Computed values

r²SCAN+SOC predicts that V₂NbTa₃C₆ in #99 has a density of states within about 0.4 eV of the Fermi level of 0.436 states/eV per atom.
DFT-PBEsol predicts that Ag₄AuSb in #10 has a density of states within about 0.4 eV of the Fermi level of 0.291 states/eV per atom and a highest zone-centre vibration of the computed cell of 158.4 cm⁻¹.
optB88-vdW predicts that Pb₂Y in #11 (remark: doubtful) has a density of states within about 0.4 eV of the Fermi level of 0.572 states/eV per atom.
r²SCAN+rVV10+SOC gives Al₃Rh₂Nb in #123 a density of states within about 0.4 eV of the Fermi level of 0.352 states/eV per atom.
OFR2 gives Cr2AlB2 in Cmmm a density of states within about 0.4 eV of the Fermi level of 0.599 states/eV per atom.
WC gives Au₃V₄ in #191 a density of states within about 0.4 eV of the Fermi level of 1.334 states/eV per atom.
hybrid DFT (HSE06) predicts that Sc₄AsSb₂Bi in #10 has a density of states within about 0.4 eV of the Fermi level of 0.121 states/eV per atom.
HSE03 predicts that HgCdSe₂ in #123 has a density of states within about 0.4 eV of the Fermi level of 0.256 states/eV per atom and a highest zone-centre vibration of the computed cell of 153.1 cm⁻¹.
DFT (LDA) gives NiCo₃Rh₂Ti₂ in #69 a density of states within about 0.4 eV of the Fermi level of 1.239 states/eV per atom.
DFT-PBEsol predicts that Nb₂CuS₆ in #2 has a density of states within about 0.4 eV of the Fermi level of 0.322 states/eV per atom, a shear modulus (Hill average) of 22.54 GPa, a Young's modulus (Hill average) of 58.49 GPa, a highest zone-centre vibration of the computed cell of 411.7 cm⁻¹, a Poisson's ratio (Hill average) of 0.297 and a longitudinal speed of sound in a polycrystal of 4.480 km/s.
DFT (LDA) gives Sn₃Mn₄Mg₄Ge in #107 a density of states within about 0.4 eV of the Fermi level of 0.752 states/eV per atom, a spin polarisation near the Fermi level of -24.30 % and a largest spin moment on one atom of 3.314 μB.
mBEEF predicts that Pb₆S₅ in #12 (biaxially strained by +2% in the (001) plane) has a density of states within about 0.4 eV of the Fermi level of 0.134 states/eV per atom.
DFT (r2SCAN) predicts that Eu2NiPdZn2Al4 in Amm2 has a density of states within about 0.4 eV of the Fermi level of 1.532 states/eV per atom, a spin polarisation near the Fermi level of 65.21 %, a shear modulus (Hill average) of 33.98 GPa, a Young's modulus (Hill average) of 88.94 GPa, a highest zone-centre vibration of the computed cell of 322.7 cm⁻¹ and a largest spin moment on one atom of 6.779 μB.
PBEsol+SOC predicts that ZnMnLa₂N in #123 has a density of states within about 0.4 eV of the Fermi level of 0.744 states/eV per atom, a largest spin moment on one atom of 2.846 μB and a largest orbital moment on one atom, in size of 0.002 μB.
vdW-DF predicts that Pt₁₀TaHf in #12 (biaxially strained by -3% in the (001) plane) has a density of states within about 0.4 eV of the Fermi level of 0.710 states/eV per atom.
SOGGA predicts that Sn₄Ge₇Si in #156 has a density of states within about 0.4 eV of the Fermi level of 0.173 states/eV per atom.